With r2SCAN on r2SCAN+rVV10 geometries, we obtain for a surface Mo atom (bonded to O and 10 Mo, and to C of the adsorbate; 0.9 Å below the adsorbate-free surface's top heavy atom) beside intact adsorbed 1,3-dimethylimidazol-2-ylidene on Mo(110), with half a layer of O in threefold hollows (2×1) (coverage 0.89 per nm²) a Bader effective charge of molybdenum in the ground state of 0.61 e and a QTAIM charge of Mo in the presence of the core hole, including the hole's charge of 0.17 e.